Calculated properties

Formula & Symmetry & System & Functional & Remark & Result \\
\hline
Pb$_{8}$Se$_{5}$STe$_{2}$ & F222 & - & PET-MAD-S 1.6 (machine-learned potential) & - & formation enthalpy -0.6 eV per atom \\
Mg$_{2}$CuAlS$_{4}$ & I$\bar{4}$2m & - & DFT-PBEsol & - & K$_{0}$ 71 GPa \\
CaZnSi & P6$_{3}$/mmc & -2.25% biaxial strain parallel to (0001), zero out-of-plane strain & DFT-HSE06 & - & calculated band gap 0.0 eV \\
Co$_{5}$Al$_{4}$Ge & P4/mmm & AFM, alternating (110) planes & DFT-PBEsol & - & density of states N(E) averaged over approximately E$_{F}$ ± 0.4 eV 0.632 states/eV per atom; maximum local spin moment 0.000 Bohr magnetons; E − E(FM start) 6.01 meV per Co atom \\
AlHBrI & P$\bar{3}$m1 & - & DFT-r2SCAN & doubtful: the gap is so narrow that the bands may be crossed or inverted & calculated direct gap E$_{g}$,dir 1.804 eV \\
SrLi2Ni & Cmcm & on the lattice of SrLi2Pd & DFT-r2SCAN & - & θ$_{D}$ from elastic constants 247.5 K \\
Ag$_{3}$Sn$_{2}$Sb & P4/mmm & constrained to the Cu$_{3}$Sn$_{2}$Sb lattice & DFT-PBEsol & doubtful & density of states N(E) averaged over approximately E$_{F}$ ± 0.2 eV 0.340 states/eV per atom \\
MgTi$_{3}$Co$_{4}$ & R$\bar{3}$m & - & rVV10+SOC & - & total magnetic moment per atom 0.3 μ_B/atom \\